MoRu5Si4 in P4/mmm
functional: PBEsol
atomic volume: 13 A^3/atom

ordered HfZrCSe0.5S0.5 in P3m1, no. 156, P3m1 ordering, 5% unlike pairs
functional: PBEsol
atomic volume: 15 A^3/atom